{"compound": "Y4CuZn2Ga", "space_group": "R-3m", "method": "MACE-MPA-0 (machine-learned potential)", "Hill shear modulus [GPa]": 34.26, "E_VRH [GPa]": 87.22, "C11 [GPa]": 114.8, "C12 [GPa]": 42.56, "C13 [GPa]": 36.05, "C33 [GPa]": 117.7}
{"compound": "trigonal Cs3ClBr2", "space_group": "No. 164", "method": "PBEsol", "Hill shear modulus [GPa]": 5.96, "E_VRH [GPa]": 15.53, "C11 [GPa]": 20.81, "C12 [GPa]": 7.71, "C13 [GPa]": 11.04}
{"compound": "tetragonal ordered Zr2.5Ti0.5Pd5", "space_group": "No. 107", "method": "PET-OMat-S (machine-learned potential)", "Hill shear modulus [GPa]": 30.19, "E_VRH [GPa]": 84.59, "highest Γ-point phonon frequency of the simulation cell [1/cm]": 216.3, "ν_VRH": 0.401, "longitudinal wave velocity of the polycrystalline aggregate [km s⁻¹]": 4.435, "polycrystalline transverse sound velocity [km s⁻¹]": 1.802}
{"compound": "tetragonal MnCoGa", "space_group": "No. 107", "method": "PET-OMat-S (machine-learned potential)", "Hill shear modulus [GPa]": 52.04, "E_VRH [GPa]": 138.0, "C11 [GPa]": 156.7, "C12 [GPa]": 123.1, "C13 [GPa]": 111.1, "C33 [GPa]": 187.6}
{"compound": "rhombohedral Fe3Ga2", "space_group": "No. 166", "method": "MACE-MPA-0 (machine-learned potential)", "Hill shear modulus [GPa]": 48.69, "E_VRH [GPa]": 127.8, "C11 [GPa]": 202.8, "C12 [GPa]": 105.4, "C13 [GPa]": 50.60, "C33 [GPa]": 208.4}
{"compound": "hexagonal Ti4AuGaC2", "space_group": "No. 187", "method": "MACE-MPA-0 (machine-learned potential)", "Hill shear modulus [GPa]": 64.08, "E_VRH [GPa]": 166.7, "C11 [GPa]": 241.4, "C12 [GPa]": 94.88, "C13 [GPa]": 87.47, "C33 [GPa]": 232.9}
{"compound": "cubic Po3Se", "space_group": "No. 229", "method": "WC", "remark": "doubtful: the k-mesh, or the interpolation on it, may be too coarse", "Hill shear modulus [GPa]": 10.10, "E_VRH [GPa]": 28.59}
{"compound": "monoclinic CaNd2Ni4Ga2", "space_group": "No. 12", "method": "MACE-MPA-0 (machine-learned potential)", "Hill shear modulus [GPa]": 29.85, "E_VRH [GPa]": 79.23, "highest Γ-point phonon frequency of the simulation cell [1/cm]": 245.4, "ν_VRH": 0.327, "longitudinal wave velocity of the polycrystalline aggregate [km s⁻¹]": 4.146, "polycrystalline transverse sound velocity [km s⁻¹]": 2.101}
{"compound": "tetragonal AgHg2BSe4", "space_group": "No. 82", "method": "PBEsol", "Hill shear modulus [GPa]": 18.46, "E_VRH [GPa]": 50.49, "C11 [GPa]": 80.49, "C12 [GPa]": 55.27, "C13 [GPa]": 55.66, "C33 [GPa]": 78.37}
{"compound": "orthorhombic In3PAs2", "space_group": "No. 44", "method": "PET-MAD-S 1.6 (machine-learned potential)", "Hill shear modulus [GPa]": 25.67, "E_VRH [GPa]": 67.17, "ν_VRH": 0.308, "Vickers hardness predicted by an empirical model [GPa]": 3.876, "longitudinal wave velocity of the polycrystalline aggregate [km s⁻¹]": 4.185, "polycrystalline transverse sound velocity [km s⁻¹]": 2.203}
{"compound": "NbWMo4", "space_group": "Cmm2", "method": "MACE-MPA-0 (machine-learned potential)", "Hill shear modulus [GPa]": 107.2, "E_VRH [GPa]": 287.6, "ν_VRH": 0.341, "longitudinal wave velocity of the polycrystalline aggregate [km s⁻¹]": 6.261, "polycrystalline transverse sound velocity [km s⁻¹]": 3.075, "Debye characteristic temperature from elastic data [K]": 407.0}
{"compound": "monoclinic MgHg2Te3", "space_group": "No. 9", "method": "PET-OMat-S+D3(BJ) (machine-learned potential)", "Hill shear modulus [GPa]": 11.80, "E_VRH [GPa]": 32.09, "ν_VRH": 0.360, "longitudinal wave velocity of the polycrystalline aggregate [km s⁻¹]": 2.877, "polycrystalline transverse sound velocity [km s⁻¹]": 1.347, "Debye characteristic temperature from elastic data [K]": 138.8}